First-principles data

Calculations on HI on Ir(111) with 7.8 preadsorbed Cl atoms per nm² (surface cell area 1.03 nm²) with rev-vdW-DF2 (remark: this method missed its lab check on clean surfaces; the layer rearranges into a higher form than its reference, and a lower one may exist; an adsorbed state may be short-lived; the search may have missed a lower arrangement of the layer) yield a weakening of adsorption relative to the clean surface (positive if weaker) of 0.34 eV. With RPBE//rev-vdW-DF2, we obtain for CH3O adsorbed on Ru(0001) precovered with 1.3 cod per nm² (1.59 nm² cell, cod: 1,5-cyclooctadiene) (remark: the same calculation in rev-vdW-DF2 missed its lab check on clean surfaces; the clean surface's cell may differ in width) a weakening of adsorption relative to the clean surface (positive if weaker) of 0.21 eV. Calculations on Ti(N(CH3)2)4 adsorbed on Si-terminated C54-TiSi2(111) precovered with 5.5 I per nm² (surface cell area 1.82 nm²) with optB88-vdW//rev-vdW-DF2 (remark: the same calculation in rev-vdW-DF2 missed its lab check on clean surfaces; the clean surface was searched harder than the layer; it binds differently on the clean surface) yield a weakening of adsorption relative to the clean surface (positive if weaker) of 1.00 eV. With optB88-vdW//rev-vdW-DF2, we obtain for Sc(Me-amd)Cp2 adsorbed on Al/Sc-terminated Al3Sc(111) precovered with 2.0 Me-amd per nm² (2.03 nm² cell, Me-amd: N,N'-dimethylacetamidinate) (remark: the same calculation in rev-vdW-DF2 missed its lab check on clean surfaces; it binds differently on the clean surface) a weakening of adsorption relative to the clean surface (positive if weaker) of 0.21 eV. Calculations on HCOOH adsorbed on the (211) face of rhodium already covered with 1.7 cyclopentadienyl ligands per square nanometer (surface cell area 1.78 nm²) with rev-vdW-DF2 (remark: this method missed its lab check on clean surfaces; the search may have missed a lower arrangement of the layer; the clean surface's cell may differ in width) yield a weakening of adsorption relative to the clean surface (positive if weaker) of 0.01 eV. With RPBE//rev-vdW-DF2, we obtain for Ru(chd)(CO)3 adsorbed on Al-terminated RuAl(100) precovered with 22.3 Ru per nm² (1.61 nm² cell, chd: 1,3-cyclohexadiene) (remark: the same calculation in rev-vdW-DF2 missed its lab check on clean surfaces; the surface itself rearranges; may include the slab's own magnetism; the layer rearranges into a higher form than its reference, and a lower one may exist; an adsorbate's ring lies on the surface, and has nearly left its metal; it may split as it lands; the search may have missed a lower arrangement of the layer; it binds differently on the clean surface) a weakening of adsorption relative to the clean surface (positive if weaker) of -2.71 eV. With optB88-vdW//rev-vdW-DF2, we obtain for SiH₃CH₃ adsorbed on a Ni/Si-terminated NiSi(111) slab already carrying 1.9 Me-amd per nm² (1.54 nm² cell, Me-amd: N,N'-dimethylacetamidinate) (remark: the same calculation in rev-vdW-DF2 missed its lab check on clean surfaces; the clean surface's cell may differ in width) a weakening of adsorption relative to the clean surface (positive if weaker) of -0.08 eV. With r2SCAN+rVV10//rev-vdW-DF2, we obtain for SiH3N(CH3)2 adsorbed on Si-terminated tetragonal WSi2(112) precovered with 8.0 Cl per nm² (1.24 nm² cell) (remark: the same calculation in rev-vdW-DF2 missed its lab check on clean surfaces; the surface itself rearranges; the layer has a lower arrangement that the search missed; may include a further rebuilding of the surface; it binds differently on the clean surface) a weakening of adsorption relative to the clean surface (positive if weaker) of 1.01 eV. With rev-vdW-DF2, we obtain for SiH₃N(CH₃)₂ adsorbed on the Si-terminated NbSi₂(101̄2) surface pre-covered by 5.2 I nm⁻² (surface cell area 1.53 nm²) (remark: this method missed its lab check on clean surfaces; an adsorbed state may be short-lived; it may split as it lands; it binds differently on the clean surface) a weakening of adsorption relative to the clean surface (positive if weaker) of 0.96 eV. With optB88-vdW//rev-vdW-DF2, we obtain for MoCp2Cl2 adsorbed on Mo(110) precovered with 14.3 Al per nm² (1.75 nm² cell) (remark: the same calculation in rev-vdW-DF2 missed its lab check on clean surfaces; an adsorbed state may be short-lived; it may split as it lands; the clean surface was searched harder than the layer; it binds differently on the clean surface) a weakening of adsorption relative to the clean surface (positive if weaker) of 1.46 eV. With optB88-vdW//rev-vdW-DF2, we obtain for the SiH₄ adsorbate on the silicon-terminated (101̄2) face of TaSi₂ already covered by 11.8 additional silicon atoms per square nanometer (surface cell area 1.53 nm²) (remark: the same calculation in rev-vdW-DF2 missed its lab check on clean surfaces; an adsorbed state may be short-lived; the clean surface was searched harder than the layer; it binds differently on the clean surface) a weakening of adsorption relative to the clean surface (positive if weaker) of 0.27 eV. Calculations on adsorbed AlI₃ on a NiAl(110) surface terminated by aluminum and nickel and already carrying 2.4 acetylacetonate ligands per square nanometer (1.64 nm² cell, acac: acetylacetonate) with optB88-vdW//rev-vdW-DF2 (remark: the same calculation in rev-vdW-DF2 missed its lab check on clean surfaces; it may split as it lands; the clean surface's cell may differ in width) yield a weakening of adsorption relative to the clean surface (positive if weaker) of 0.46 eV. Calculations on MoF₅* on Si-terminated tetragonal MoSi₂(112) with Cl* preadsorbed at 6.5 nm⁻² (surface cell area 1.24 nm²) with optB88-vdW//rev-vdW-DF2 (remark: the same calculation in rev-vdW-DF2 missed its lab check on clean surfaces; the surface itself rearranges; the layer rearranges into a higher form than its reference, and a lower one may exist; may include a further rebuilding of the surface; it binds differently on the clean surface) yield a weakening of adsorption relative to the clean surface (positive if weaker) of 1.51 eV. With optB88-vdW//rev-vdW-DF2, we obtain for C2 on the Al/Co-terminated (110) surface of CoAl at an initial I coverage of 3.3 atoms nm⁻² (surface cell area 0.91 nm²) (remark: the same calculation in rev-vdW-DF2 missed its lab check on clean surfaces; the program warned about an electronic state) a weakening of adsorption relative to the clean surface (positive if weaker) of -0.11 eV. Calculations on SiH₃SiHSiH₃ adsorbed on the Si-terminated Mo₃Si(110) surface pre-covered by 8.9 Cl nm⁻² (surface cell area 1.35 nm²) with optB88-vdW//rev-vdW-DF2 (remark: the same calculation in rev-vdW-DF2 missed its lab check on clean surfaces; the layer rearranges into a higher form than its reference, and a lower one may exist; an adsorbate has partly split) yield a weakening of adsorption relative to the clean surface (positive if weaker) of 2.42 eV. With optB88-vdW//rev-vdW-DF2, we obtain for SiH₃SiH₂SiH₂* on Si-terminated IrSi(011) (b < a < c) at a preadsorbed F coverage of 5.1 nm⁻² (surface cell area 1.57 nm²) (remark: the same calculation in rev-vdW-DF2 missed its lab check on clean surfaces; an adsorbate has partly split; an adsorbed state may be short-lived) a weakening of adsorption relative to the clean surface (positive if weaker) of 0.54 eV. With optB88-vdW//rev-vdW-DF2, we obtain for CoCp2 adsorbed on Co/Si-terminated CoSi(100) precovered with 10.2 H per nm² (surface cell area 1.56 nm²) (remark: the same calculation in rev-vdW-DF2 missed its lab check on clean surfaces; includes a transfer of charge that depends on the cell, and is probably overstated; it binds differently on the clean surface) a weakening of adsorption relative to the clean surface (positive if weaker) of 0.08 eV. Calculations on Al(CH3)2Cl adsorbed on Al-terminated θ-CuAl2(001) precovered with 2.2 dmap per nm² (1.83 nm² cell, dmap: 1-dimethylamino-2-propoxide) with r2SCAN+rVV10//rev-vdW-DF2 (remark: the same calculation in rev-vdW-DF2 missed its lab check on clean surfaces; the surface itself rearranges; the clean surface's cell may differ in width; it binds differently on the clean surface) yield a weakening of adsorption relative to the clean surface (positive if weaker) of -0.07 eV. Calculations on SiH3SiH2 adsorbed on Ru/Si-terminated CsCl-type RuSi(110) precovered with 16.5 Ru per nm² (surface cell area 0.97 nm²) with rev-vdW-DF2 (remark: this method missed its lab check on clean surfaces; the program warned about an electronic state; an adsorbed state may be short-lived; a bond is so stretched that an adsorbate may be little more than its pieces) yield a weakening of adsorption relative to the clean surface (positive if weaker) of 0.05 eV. With r2SCAN+rVV10//rev-vdW-DF2, we obtain for TiI₄ adsorbed on the Al-terminated Al₃Ti(110) surface pre-covered by 6.4 I nm⁻² (surface cell area 1.4 nm²) (remark: the same calculation in rev-vdW-DF2 missed its lab check on clean surfaces; may include the slab's own magnetism; the layer has a lower arrangement that the search missed; it binds differently on the clean surface) a weakening of adsorption relative to the clean surface (positive if weaker) of 2.02 eV.